Calculated properties

Q: What does HSE06 give for Ba5SrLa2Zn8 (I4/mmm)?
A: The energy of formation is -0.18 eV/atom.

Q: What does HSE06 give for Hf3VC3N (R3m) (remark: doubtful: it includes the strain energy of another functional's geometry)?
A: The energy of formation is -1.17 eV/atom.

Task: estimate the PBEsol result for Cu2SiTe3 (Cm).
Answer: energy of formation 0.01 eV/atom

Task: estimate the LDA result for CdAg2C2O6 (P-3) (remark: doubtful: it includes the strain energy of another functional's geometry).
Answer: energy of formation -1.12 eV/atom